Calculated properties

Calculations on Ba2LaWO6 (P21/c) with r²SCAN+U yield a depth of the opposite-spin VBM below the overall VBM of 2.40 eV and a CBM offset between the two spin channels of 0.33 eV.